hydroxylated m-HfO$_2$($\bar{1}$11) termination (per nm²: 2.3 terminal OH, 2.3 μ-OH, 2.3 H$_2$O), N atom (bonded to 2 C, and to Hf of the surface) of intact adsorbed pyridine, coverage 0.76 per nm² | r2SCAN ΔSCF on r2SCAN+rVV10 geometries (remark: not checked against measurements) | N 1s binding energy shift referenced to N bonded to 2 C in gaseous C5H5N: 0.33 eV | initial-state part of the N 1s shift (relative to N bonded to 2 C in gaseous pyridine): 1.74 eV | final-state (screening) part of the N 1s shift (relative to N bonded to 2 C in gaseous pyridine): -1.41 eV